Computed values

| formula | space group | theory | computed VBM–CBM gap [eV] |
|---|---|---|---|
| KLaO4V | P2_1/m | r2SCAN+rVV10 | 0.73 |